Compound, Space group, Method, Result
BiSbSeBr, "R-3m, #166", hybrid DFT (HSE06), calculated E_g (direct) 0.10 eV
Sr2AlNbO6, Fm-3m, "HSE06, on the structure from r2SCANh", optical dielectric constant ε_∞ calculated with HSE06 4.04